Within r2SCAN+U, Na2MgMnO4 in P2/m, #10 is found to have a ΔE for O2 release of 4.90 eV per molecule and a first-step weight loss due to O2 release of 4.2 %.